r²SCAN+rVV10 run on Si(100)-(2×1):Cl with one Cl per dimer atom, full inhibitor layer of aniline (bound by aniline + Cl* → C6H6N* + HCl), 1.18 nm² cell, 3.4 molecules per nm² (remark: this layer may not form) finished: highest occupied state of the slab referenced to the vacuum level = -5.19 eV, lowest unoccupied eigenvalue of the slab, aligned to the vacuum level = -3.89 eV
r²SCAN+rVV10 run on amorphous SiO2 with 4.1 OH per nm², etch step (*O)SiCl3 + HCl(g) + H2O(g) → *OH + H2O(g) + SiCl4(g) (HCl breaking the last Si-O back bond, with H2O as the proton's relay; once the site has reacted with 2 HCl), at the Si that starts bonded to O at 1.61, Cl at 2.01, Cl at 2.03 and Cl at 2.04 Å, whose 1.61 Å bond breaks, 1.45 nm² cell (remark: one patch of a glass that a learned potential made; one site of one small amorphous model; the surface is metastable, as it has a lower form) finished: pre-reaction highest occupied energy level of the slab with respect to vacuum = -8.06 eV, lowest unoccupied level of the slab relative to the vacuum level before reaction = -1.65 eV, slab HOMO energy vs. vacuum after reaction, with any gas-phase product removed = -7.99 eV, vacuum-aligned lowest unoccupied level of the product slab, free of gaseous products = -1.54 eV